Formula	Symmetry	Functional	Remark	Result
Sc2Pd3Ga	P-3m1	r²SCAN	-	Pd–Ga nearest-neighbor distance 2.68 Å; Sc–Pd nearest-neighbor distance 2.72 Å
cubic Rb2AgPbF6	Fm-3m, no. 225	r²SCAN	-	electric field gradient V_zz at Rb 0.00 ×10²¹ V/m²; electric field gradient V_zz at Ag 0.00 ×10²¹ V/m²; electric field gradient V_zz at Pb 0.00 ×10²¹ V/m²; electric field gradient V_zz at F 9.37 ×10²¹ V/m²; F-site field-gradient asymmetry parameter 0.00
orthorhombic Y2ScCu4Si4	Immm, no. 71	r²SCAN	-	ε_1 at 633 nm 4.6; imaginary relative permittivity (2nk) at 633 nm 21
triclinic C14H10FNO2	P-1, no. 2	HSE06	-	calculated direct band gap 3.31 eV; calculated SOC-corrected band gap 3.25 eV
ZnAs2	I4122	r²SCAN	-	C11 72.1 GPa; C12 49.2 GPa; C13 33.3 GPa; C33 111 GPa; C44 44.1 GPa; C66 53.4 GPa
RbMgInCl6	P312	r2SCAN+rVV10	-	conduction-band effective mass 0.88 m₀
TlAgCa2Cl6	R3	r2SCAN+rVV10	-	in-plane (ab) hole effective mass 23 m₀; hole mass parallel to the c-axis 24 m₀
monoclinic Ca8Mn3N8	C2/m, no. 12	r²SCAN	-	bulk modulus B_0 79 GPa
trigonal Rb3KMo2O8	P-3m1, no. 164	r²SCAN	-	volume 20.0 Å3/atom
monoclinic AgBi2SnSe4	P2/m, no. 10	r2SCAN+rVV10	-	ρλ along the worst axis 37.5 ×10⁻¹⁶ Ω m²
tetragonal W2FePt	P4/mmm, no. 123	r²SCAN	-	Drude plasma frequency 5.11 eV; √⟨v_F²⟩ 5.68 ×10⁵ m/s; ρ·λ 11.7 ×10⁻¹⁶ Ω m²; lowest plasma frequency ω_p 4.00 eV; maximum plasma energy ħω_p 5.59 eV; figure of merit ρλ along the optimal transport axis 10.4 ×10⁻¹⁶ Ω m²
tetragonal Sc3AgAu2	P4/mmm, no. 123	r²SCAN	-	electric field gradient V_zz at Ag 2.31 ×10²¹ V/m²; Ag-site field-gradient asymmetry parameter 0.00
tetragonal CaYPt2	P4/mmm, no. 123	r²SCAN	-	C11 143 GPa; C12 65.7 GPa; C13 60.5 GPa; C33 134 GPa; C44 36.6 GPa; C66 41.4 GPa
rhombohedral Sc2InP	R-3m, no. 166	r²SCAN	-	DOS at the Fermi level 0.49 per eV per atom
monoclinic Na2MnBr6	P21/c, no. 14	r2SCAN+U+rVV10	-	heat of formation -1.15 eV/atom
monoclinic PdAuTeO6	C2/c, no. 15	r²SCAN	-	average Bader volume of Pd 11.1 Å^3; average Bader volume of Au 17.9 Å^3; average Bader volume of Te 9.1 Å^3; average Bader volume of O 12.5 Å^3
monoclinic K2Cu2PaTe4	C2/m, no. 12	r2SCAN+rVV10	-	average Bader volume of K 22.2 Å^3; average Bader volume of Cu 16.0 Å^3; average Bader volume of Pa 22.7 Å^3; average Bader volume of Te 42.7 Å^3
orthorhombic Y3Ni2Rh2Si4	Immm, no. 71	r²SCAN	-	ε_1 at 633 nm -1.4; imaginary relative permittivity (2nk) at 633 nm 13
ScRuPdGa	F-43m	r²SCAN	-	volume-normalised absorption cross-section of a small spherical particle in water over 400–700 nm 14 μm²/μm³; volume-normalised absorption cross-section of a small spherical particle in water over 700–1350 nm 5.6 μm²/μm³
tetragonal K4Cu3Br10	I4/mmm, no. 139	r2SCAN+U+rVV10	-	Cu–Br nearest-neighbor distance 2.52 Å; K–Br nearest-neighbor distance 3.24 Å
tetragonal Ta4WGeB2	I4/mcm, no. 140	r²SCAN	-	bulk modulus B_0 266 GPa
monoclinic Mn2TiSe6	C2/m, no. 12	r2SCAN+rVV10	-	elastic shear modulus 17.3 GPa; elastic modulus 44.1 GPa; negative ratio of transverse to axial strain 0.28; density 5.32 g cm⁻³; modulus of hydrostatic compression 28.8 GPa; universal anisotropy index (5G_V/G_R + K_V/K_R − 6) 6.3
hexagonal Sm5Ru19P12	P-62m, no. 189	r²SCAN	metallic, and in good metals electrons carry most of the heat	K/G 2.27; longitudinal elastic wave velocity (v_l) 6.10 km/s; speed of sound (transverse waves) 3.21 km/s; Debye-averaged speed of sound 3.59 km/s; Θ_D 433 K; lower limit of lattice thermal conductivity 1.1 W m-1 K-1
monoclinic CsCe(CO3)2	C2/c, no. 15	r2SCAN+U shifted to the HSE06 gap	-	absorption threshold for vertical transitions at α = 1 μm⁻¹ 5.63 eV; calculated blueshift of the absorption onset from the bandgap 1.19 eV; absorption threshold for vertical transitions at α = 10 μm⁻¹ 7.58 eV; optical absorption coefficient for vertical transitions at a wavelength of 589 nm 0.00 per μm; ideal solar cell efficiency for a 0.5 μm thick absorber with direct absorption only 0.0 %